Computed values

Formula  System  Method  Remark  Result
β-Ga2O3 (010) surface without adsorbates  Al atom (in C4H10Al; bonded to 2 C, and to 2 O of the surface) of reacted AlEt3 (split into C4H10Al (on Ga and O) and C2H5 (on Ga)), coverage 0.73 per nm²  r2SCAN ΔSCF on r2SCAN+rVV10 geometries  not checked against measurements; the surface is metastable, as it has a lower form; other products may be lower  Al 2p3/2 CLS (reference: Al coordinated to 3 C in a free Et3Al molecule) 1.02 eV; initial-state part of the Al 2p3/2 shift (relative to Al bonded to 3 C in gaseous AlEt3) 2.18 eV; final-state (screening) part of the Al 2p3/2 shift (relative to Al bonded to 3 C in gaseous AlEt3) -1.16 eV
baddeleyite-type HfO2  S_O–Ta_Hf complex, charge 0, spin 1/2, on the O site with 3 Hf at a mean 2.08 Å, about C1 symmetry, nucleus: Hf with 7 O at 2.04 to 2.24 Å, 3.35 Å from the atom with the most spin  hybrid DFT (HSE06)  hardly checked against measurements for such a metal; the isotropic part lacks core polarization  isotropic hyperfine coupling constant of ¹⁷⁷Hf 18.3 MHz; dipolar ¹⁷⁷Hf hyperfine coupling constant T (A∥ = a_iso + 2T) -0.41 MHz
Ge(110):H with one H per top Ge  etch step (*Ge)(*GeH)2GeBr + Br2(g) → (*GeH)2GeBr2 + *GeBr (Br2 breaking the Ge-Ge back bond), 1.36 nm² cell  ωB97M-V//r2SCAN+rVV10  not checked against measurements  pre-reaction adsorption energy, negative for a bound state -0.27 eV; product energy with respect to the separated reactants -1.30 eV
gas-phase protonolysis TS for BCl(OH)2 + H2O → B(OH)3 + HCl  singlet path  ωB97X-D3(BJ)  -  abs(ν_imag) 470 cm^-1; total Hirshfeld charge of the reactant 1 fragment -0.24 e